DFT results

DFT-HSE06 gives rhombohedral InVO2 (R-3m, no. 166) (+1.5% shear strain between [0001] and [1-100]) a theoretical band gap of 0.00 eV.